{"compound": "Ti3N4", "space_group": "C2/m", "system": "(201) slab", "method": "DFT (r2SCAN)", "surface formation energy [J/m²]": 0.95}
{"compound": "ilmenite-type MgSnO3", "space_group": "R-3", "system": "no spin", "method": "hybrid DFT (HSE06)", "computed min. direct gap [eV]": 4.82, "D_calc [g/cm^3]": 5.64}
{"compound": "FeHfTe", "space_group": "F-43m", "method": "r2SCAN+rVV10", "ΔEf [eV per atom]": -0.37}
{"compound": "RbIrO3", "space_group": "P63/mmc", "method": "DFT (r2SCAN)", "average surface energy of the equilibrium crystal shape [J/m²]": 0.28, "Wulff area fraction of the main facet family [%]": 77, "equilibrium morphology flatness": 1, "elongation of the equilibrium crystal shape": 4.17, "sphericity of the equilibrium crystal shape": 0.75, "energy of formation of a 5 nm nanocrystal [eV per atom]": -1.114}
{"compound": "Ba2Sr3CaSi2O10", "space_group": "Cmcm", "system": "(111) slab", "method": "DFT (r2SCAN)", "ΔE_ads of undissociated H2 at the r²SCAN level [eV]": -0.13}
{"compound": "LiNbCu2", "space_group": "I-4", "system": "face: (0 0 1)", "method": "DFT (r2SCAN)", "area fraction of {001} facets in the Wulff shape [%]": 61}
{"compound": "Tl16La16PdTi15O64", "space_group": "P4mm", "method": "r2SCAN+U+rVV10", "volume [A^3/atom]": 14.9}
{"compound": "CaY2Be2P4ON10", "space_group": "Cmm2", "method": "DFT (r2SCAN)", "D_calc [g/cm^3]": 3.98, "energy relative to competing phases [meV atom⁻¹]": 37, "E_coh [eV per atom]": 5.53}
{"compound": "Na3CuNb2Sb2O12", "space_group": "P-1", "system": "(001) slab", "method": "the study of adsorption in HSE06+D4 (starting from r2SCAN's structures)", "energy of adsorption of CO from the D4-corrected HSE06 hybrid functional [eV]": -1.06, "energy of adsorption of H2O from the D4-corrected HSE06 hybrid functional [eV]": -0.51, "CO adsorption energy minus H2O adsorption energy using HSE06 with Grimme's D4 dispersion correction [eV]": -0.55}
{"compound": "InRuO4", "space_group": "P21/c", "method": "DFT (r2SCAN)", "ΔEf [eV per atom]": -1.37}
{"compound": "RbAgGeF6", "space_group": "P63mc", "method": "hybrid DFT (HSE06)", "computed bandgap energy [eV]": 5.10}
{"compound": "Zn2Al2Te5", "space_group": "P21", "method": "HSEsol", "computed bandgap energy [eV]": 2.37}
{"compound": "Hf9AlSi4", "space_group": "Fmmm", "system": "(001) slab", "method": "DFT (r2SCAN)", "surface formation energy [J/m²]": 1.93}
{"compound": "K2MgSiS4", "space_group": "P42/mcm", "method": "hybrid DFT (HSE06)", "computed bandgap energy [eV]": 3.28}
{"compound": "ScGaAl2S6", "space_group": "R3m", "method": "HSE06+D3", "ΔEf [eV per atom]": -1.35}
{"compound": "KWO3", "space_group": "Pn-3", "method": "DFT (r2SCAN)", "rigidity modulus [GPa]": 61, "E [GPa]": 154}